crystal; system; theory; remark; Arrhenius activation energy of desorption of the gaseous product (250 °C) [eV]; log10 of the rate constant of desorption of the gaseous product in s⁻¹ (250 °C)
amorphous SiO2 surface bearing 4.1 OH groups per nm²; "reaction [C2H3O2]* + Mo(cht)(CO)3 → [C2H3O2]Mo(cht)(CO)2* + CO (Mo(cht)(CO)3 = tricarbonyl(cycloheptatriene)molybdenum) at a full inhibitor layer of acetic acid (bound by AcOH + OH* → C2H3O2* + H2O; 3.4 per nm²), 1.45 nm² slab cell, gas phase at 10 Pa"; transition-state theory on optB88-vdW//r2SCAN+rVV10; "not checked against measurements; one patch of a glass that a learned potential made; the slab has a lower form; with estimated vibrations"; 0.27; 11.0